YFeAsO6 (space group No. 149) | r²SCAN+U+rVV10 | magnetic moment: 0.00 μB/atom
YGa3Ge (space group No. 62) | DFT-r2SCAN | atomic volume: 21.2 Å³/atom
ZrSi6 (space group C2/m) | DFT-r2SCAN | formation energy from the elements: -0.07 eV atom⁻¹
BiTaO5 (space group Cc) | DFT-r2SCAN | atomic volume: 12.8 Å³/atom
rubidium stannate (Rb2SnO3) (space group No. 63), (1 1 0) facet | DFT-r2SCAN | surface energy σ: 0.39 J/m2
CuZn9O10 (space group No. 1) | r²SCAN+U+rVV10 (remark: the magnetic order is undecided) | largest site-resolved magnetic moment: 0.71 Bohr magnetons | volume magnetization μ0M: 0.05 T | energy by which FM order is favored over the best competing order: 0.0 meV per magnetic atom
Mo2SiO6 (space group No. 14) | DFT-r2SCAN | atomic volume: 10.8 Å³/atom
Fe2O3·5H2O (space group No. 5) | r²SCAN+U+rVV10 | density: 2.35 g/cm³ | formation energy with respect to competing phases: 84 meV atom⁻¹